compound, space group, system, method, remark, change in the rigid work of separation per Re atom (from the pure crystal's) [eV], "peak traction (in rigid separation, estimated at r2SCAN's peak opening) [GPa]", "relative change in the peak traction (from the pure crystal's, estimated at r2SCAN's peak opening) [%]"
iridium, Fm-3m, "cleavage along a (111) plane doped with Re at Ir sites, Re areal density 3.91 nm⁻², i.e. 1 per 4 in-plane primitive cells, uncharged cell, interlayer spacing 2.22 Å at the cut", r²SCAN+rVV10 on r²SCAN geometries, not checked against measurements, 0.52, 47.3, 5.0